Simulation summary

Formula & Space group & Theory & Computed smallest direct gap [eV] & Computed band gap with SOC [eV] & Computed spin-orbit-corrected direct band-gap energy [eV] \\
\hline
C20H18Br4Cl2I2N2O2 & P-1 & HSE06 & 1.73 & 1.48 & 1.50 \\